PET-OMat-S (machine-learned potential) run on Ti-Nb-Al compound TiNb₂Al₉ in #12 finished: lowest optical phonon at the zone centre (negative if imaginary) = 139.3 cm⁻¹
MACE-MPA-0 (machine-learned potential) run on Cu2MnSn in Cmcm finished: lowest optical phonon at the zone centre (negative if imaginary) = 72.54 cm⁻¹
PET-MAD-S 1.6 (machine-learned potential) run on TaNbWC3 in I4mm finished: lowest optical phonon at the zone centre (negative if imaginary) = 47.20 cm⁻¹
MACE-MPA-0 (machine-learned potential) run on CdGePAs in R3m finished: lowest optical phonon at the zone centre (negative if imaginary) = 43.61 cm⁻¹
DFT (PBEsol) run on ScInGa2O6 in P-3m1 finished: lowest optical phonon at the zone centre (negative if imaginary) = 95.31 cm⁻¹, mean electronic relative permittivity = 4.503
PET-OMAD-S (machine-learned potential) run on CdGeN₂ in #156 finished: lowest optical phonon at the zone centre (negative if imaginary) = 84.08 cm⁻¹
SevenNet-0 (machine-learned potential) run on PdNiSi₂ (palladium nickel silicide) in #31 (remark: doubtful: it relaxed to a cell whose proportions differ from the given one's by over 8%) finished: lowest optical phonon at the zone centre (negative if imaginary) = 82.94 cm⁻¹
DFT (PBEsol) run on Zr5C2N3 in C2/m finished: lowest optical phonon at the zone centre (negative if imaginary) = 179.9 cm⁻¹
MACE-MPA-0 (machine-learned potential) run on InAlCO in P3m1 finished: lowest optical phonon at the zone centre (negative if imaginary) = 118.4 cm⁻¹
MACE-MPA-0 (machine-learned potential) run on HfTi₅N₆ (hafnium titanium nitride) in #12 finished: lowest optical phonon at the zone centre (negative if imaginary) = 126.2 cm⁻¹
PET-OMat-S+D3(BJ) (machine-learned potential) run on In₂Ga₂AlP₅ (indium gallium aluminum phosphide) in #160 finished: lowest optical phonon at the zone centre (negative if imaginary) = 40.70 cm⁻¹
SevenNet-l3i5 (machine-learned potential) run on CoGeNiSi in #26 (remark: doubtful: it relaxed to a cell whose proportions differ from the given one's by over 8%) finished: lowest optical phonon at the zone centre (negative if imaginary) = 126.6 cm⁻¹
PET-OMAD-S (machine-learned potential) run on Pt-Pb compound PtPb₄ in #68 finished: lowest optical phonon at the zone centre (negative if imaginary) = 27.34 cm⁻¹
DFT (PBEsol) run on CoNiB₂ (cobalt nickel boride) in #38 finished: lowest optical phonon at the zone centre (negative if imaginary) = 242.4 cm⁻¹
SevenNet-l3i5 (machine-learned potential) run on V-Mn compound V₂Mn in #164 finished: lowest optical phonon at the zone centre (negative if imaginary) = 94.76 cm⁻¹
PET-MAD-S 1.6 (machine-learned potential) run on HfTi2V2N5 in Immm finished: lowest optical phonon at the zone centre (negative if imaginary) = 66.05 cm⁻¹
SevenNet-l3i5 (machine-learned potential) run on Fe-Pt-Ni compound FePtNi in #156 finished: lowest optical phonon at the zone centre (negative if imaginary) = 47.34 cm⁻¹
PET-OMat-S (machine-learned potential) run on C₃GeSi₃Sn in #156 finished: lowest optical phonon at the zone centre (negative if imaginary) = 86.86 cm⁻¹
MACE-MPA-0 (machine-learned potential) run on Al₂Ga₂O₈Si in #12 finished: lowest optical phonon at the zone centre (negative if imaginary) = 110.8 cm⁻¹
PET-OMAD-S (machine-learned potential) run on WRuO4 in Cmmm finished: lowest optical phonon at the zone centre (negative if imaginary) = 91.16 cm⁻¹
DFT (PBE) run on Mg₂CdZnO₄ (magnesium cadmium zinc oxide) in #160 finished: lowest optical phonon at the zone centre (negative if imaginary) = 92.05 cm⁻¹
EAM (force field) run on W-Mo compound WMo₃ in #12 finished: lowest optical phonon at the zone centre (negative if imaginary) = 127.7 cm⁻¹
MACE-MPA-0 (machine-learned potential) run on CsErSe₄ (cesium erbium selenide) in #125 (remark: not the ground state) finished: lowest optical phonon at the zone centre (negative if imaginary) = 39.93 cm⁻¹
MACE-MPA-0 (machine-learned potential) run on TiVO₄ (titanium vanadium oxide) in #7 finished: lowest optical phonon at the zone centre (negative if imaginary) = 74.01 cm⁻¹
MACE-MPA-0 (machine-learned potential) run on Sb4Se3Te3 in C2/m finished: lowest optical phonon at the zone centre (negative if imaginary) = 39.57 cm⁻¹
DFT (PBEsol) run on CGa₂S in #160 finished: lowest optical phonon at the zone centre (negative if imaginary) = 98.29 cm⁻¹
SevenNet-0+D3(BJ) (machine-learned potential) run on CaH4CdO4 in P2/m finished: lowest optical phonon at the zone centre (negative if imaginary) = 88.76 cm⁻¹
DFT (LDA) run on BiSbSe2Te in P2/m finished: lowest optical phonon at the zone centre (negative if imaginary) = 37.15 cm⁻¹
DFT (PBE) run on CHfN₂Zr₂ in #107 finished: lowest optical phonon at the zone centre (negative if imaginary) = 143.5 cm⁻¹
MACE-MPA-0 (machine-learned potential) run on OsPtO4 in Cmmm finished: lowest optical phonon at the zone centre (negative if imaginary) = 99.31 cm⁻¹
PET-MAD-S 1.6 (machine-learned potential) run on Au-Ga-Al compound AuGaAl in #166 finished: lowest optical phonon at the zone centre (negative if imaginary) = 46.46 cm⁻¹
SevenNet-l3i5+D3(BJ) (machine-learned potential) run on O₄SiSn in #20 finished: lowest optical phonon at the zone centre (negative if imaginary) = 60.31 cm⁻¹